Al2TaTi5C4 (P3m1), +2.4% biaxial strain in the (0001) plane; r2SCAN; a 3.156 Å; lattice parameter c 18.40 Å; ρ 5.465 g cm⁻³; average distance from each atom to its closest neighbor 2.262 Å; minimum first-shell coordination distance d_min of Al 2.884 Å; distance from aluminum to the furthest atom in its first coordination sphere 3.156 Å